DFT results

Task: estimate the r2SCAN+rVV10 on r2SCAN geometries result for an excess Ti atom in non-crystalline Si3N4 (charge state q = +4, electron chemical potential at midgap, average over the cells' most stable sites) (remark: not checked against measurements; a learned potential made the glass; the guest binds to a flaw of the glass in some cells).
Answer: dissolution energy relative to bulk Ti 2.98 eV and solution energy (atomic Ti reference) -1.90 eV